Task: estimate the WC result for MgZn3Se4 in P-43m.
Answer: electron effective mass m* 0.11 m0